Simulation summary

PbSiAs₂ [#156]
functional: PBEsol+D3(BJ)+SOC
calculated E_gap: 0.00 eV

SnSbF [#187], at 8 GPa
functional: r2SCAN+rVV10
calculated E_gap: 0.00 eV

PbGe2SiO8 [P3]
functional: PBE
calculated E_gap: 1.68 eV

Pb3HfZrTiO9 [P3m1], +1% biaxial strain in the (0001) plane
functional: PBE0
calculated E_gap: 4.80 eV

technetium(IV) oxide (TcO₂) [#136]
functional: PBE
calculated E_gap: 0.00 eV

SiPt [#119]
functional: SCAN
calculated E_gap: 0.00 eV
measured: SiPt (phase not stated): band gap = 0 eV (metallic, no gap)

hcp Hf [P63/mmc], -1% uniaxial strain along [11-20]
functional: r2SCAN
calculated E_gap: 0.00 eV
measured: unstrained Hf (hcp, P63/mmc): band gap = 0 eV (a metal, no gap)

Sn₄GeSeTe₄ [#160]
functional: PBEsol
calculated E_gap: 0.17 eV

cubic perovskite calcium metastannate
functional: GW (G₀W₀@PBEsol)
calculated E_gap: 3.57 eV
measured: CaSnO3 (orthorhombic perovskite): band gap = 4.4 eV

chalcopyrite CGSe [#122]
functional: B3LYP
calculated E_gap: 1.36 eV
measured: band gap = 1.66 eV (chalcopyrite)

InGaP₂ [#115], on the lattice of InGaAs2
functional: HSE06
calculated E_gap: 0.92 eV
measured: unstrained InGaP2 (phase not stated): band gap = 1.8 eV

PbGeO₄ [#31], on the lattice of SnGeO4
functional: PBEsol
calculated E_gap: 0.72 eV

aluminium (Al) [#229]
functional: PBEsol
calculated E_gap: 0.00 eV
measured: Al (phase not stated): band gap = 0 eV (a metal, no gap)

MgCdSc₄O₈ [#216], on the lattice of MgCdIn4O8
functional: HSE06
calculated E_gap: 4.90 eV

Rb₂Au₂I₅Cl [#8]
functional: r2SCAN
calculated E_gap: 0.72 eV

ZrMoN₂ [#187]
functional: r2SCAN+D3(BJ)+SOC
calculated E_gap: 0.00 eV

MgZnAl4O8 [F-43m]
functional: HSE06@PBE
calculated E_gap: 6.38 eV

Na4BN2Cl [P4/mmm], on the lattice of Cu4BN2Cl
functional: PBE
calculated E_gap: 0.33 eV

Ga₃AlAs₂Sb₂ [#25]
functional: HSE06@PBE
calculated E_gap: 0.73 eV

TaWMo₂Se₈ [#25], +2.25% biaxial strain in the (010) plane
functional: r2SCAN
calculated E_gap: 0.00 eV

Fe₂RuZn [#225]
functional: PBEsol
calculated E_gap: 0.00 eV

CuSbCl₄ [#10], on the lattice of CuSbBr4
functional: HSE06
calculated E_gap: 1.16 eV

GeSiO₄ [#4]
functional: r2SCAN0
calculated E_gap: 7.54 eV

BaFeO₃ [#221], no spin
functional: HSE06
calculated E_gap: 0.00 eV